{"formula": "Ti2ZrMoS8", "sg": "P2/m", "case": "-2.25% uniaxial strain along [100], other dimensions held", "xc": "r2SCAN+rVV10", "total magnetic moment per atom [Bohr magnetons per atom]": 0.14}
{"formula": "cubic PdSi", "sg": "Pm-3m", "xc": "SCAN+rVV10", "calculated E_gap [eV]": 0.00, "experiment": "PdSi (B31, Pnma): band gap 0 eV (a metal, no gap)"}